RuNiCa2O6 in C2/m was studied in r²SCAN+U, where its average net Bader charge per Ca atom equals 1.62 e, its average net Bader charge per Ni atom equals 1.40 e, its average net Bader charge per Ru atom equals 2.22 e and its average net Bader charge per O atom equals -1.14 e. Within r²SCAN, orthorhombic Sr$_{2}$Ag$_{5}$Sn$_{3}$ in Ibam, orthorhombic is found to have an average net Bader charge per Sr atom of 1.43 e, an average net Bader charge per Ag atom of -0.45 e and an average net Bader charge per Sn atom of -0.20 e. Within r²SCAN+rVV10, KNaTe in Pnma is found to have an average net Bader charge per K atom of 0.78 e, an average net Bader charge per Na atom of 0.81 e and an average net Bader charge per Te atom of -1.59 e. monoclinic C$_{18}$H$_{16}$ in C2/c, monoclinic was studied in r²SCAN+rVV10, where its average net Bader charge per C atom equals -0.03 e and its average net Bader charge per H atom equals 0.03 e. monoclinic Cs$_{3}$Pb$_{2}$CuF$_{9}$ in C2/m, monoclinic was studied in r²SCAN+U, where its average net Bader charge per Cs atom equals 0.91 e, its average net Bader charge per Pb atom equals 1.58 e, its average net Bader charge per Cu atom equals 1.41 e and its average net Bader charge per F atom equals -0.81 e. Hf2RhGa2 in C2/m was studied in r²SCAN, where its average net Bader charge per Hf atom equals 1.55 e, its average net Bader charge per Rh atom equals -1.54 e and its average net Bader charge per Ga atom equals -0.78 e. Within r²SCAN+rVV10, hexagonal SrCuBi in P6$_{3}$/mmc, hexagonal is found to have an average net Bader charge per Sr atom of 1.41 e, an average net Bader charge per Cu atom of -0.29 e and an average net Bader charge per Bi atom of -1.12 e. Within r²SCAN, orthorhombic Hf$_{2}$Sn in Cmmm, orthorhombic is found to have an average net Bader charge per Hf atom of 0.69 e and an average net Bader charge per Sn atom of -1.38 e. Within r²SCAN, Pt7Ge2B2 in Cmmm is found to have an average net Bader charge per Pt atom of -0.31 e, an average net Bader charge per Ge atom of 0.69 e and an average net Bader charge per B atom of 0.40 e. Within r²SCAN, monoclinic LaZrF$_{7}$ in P2$_{1}$, monoclinic is found to have an average net Bader charge per La atom of 2.44 e, an average net Bader charge per Zr atom of 2.91 e and an average net Bader charge per F atom of -0.76 e. monoclinic LaPd$_{9}$Zn$_{3}$ in C2/m, monoclinic was studied in r²SCAN, where its average net Bader charge per La atom equals 1.67 e, its average net Bader charge per Pd atom equals -0.32 e and its average net Bader charge per Zn atom equals 0.41 e. monoclinic Mg$_{4}$SiTe$_{6}$ in Cc, monoclinic was studied in r²SCAN+rVV10, where its average net Bader charge per Mg atom equals 1.61 e, its average net Bader charge per Si atom equals 1.04 e and its average net Bader charge per Te atom equals -1.24 e. rhombohedral HgRhF$_{6}$ in R$\bar{3}$, rhombohedral was studied in r²SCAN, where its average net Bader charge per Hg atom equals 1.42 e, its average net Bader charge per Rh atom equals 2.04 e and its average net Bader charge per F atom equals -0.58 e. Within r²SCAN+rVV10, monoclinic PbMgSn$_{2}$Cl$_{8}$ in P2/m, monoclinic is found to have an average net Bader charge per Pb atom of 1.35 e, an average net Bader charge per Mg atom of 1.74 e, an average net Bader charge per Sn atom of 1.37 e and an average net Bader charge per Cl atom of -0.73 e. rhombohedral Rb$_{4}$LiCe$_{3}$Se$_{8}$ in R$\bar{3}$m, rhombohedral was studied in r²SCAN+rVV10, where its average net Bader charge per Rb atom equals 0.79 e, its average net Bader charge per Li atom equals 0.92 e, its average net Bader charge per Ce atom equals 1.87 e and its average net Bader charge per Se atom equals -1.21 e. Ni12CuZn3 in P4/mmm was studied in r²SCAN, where its average net Bader charge per Ni atom equals -0.08 e, its average net Bader charge per Cu atom equals 0.05 e and its average net Bader charge per Zn atom equals 0.32 e.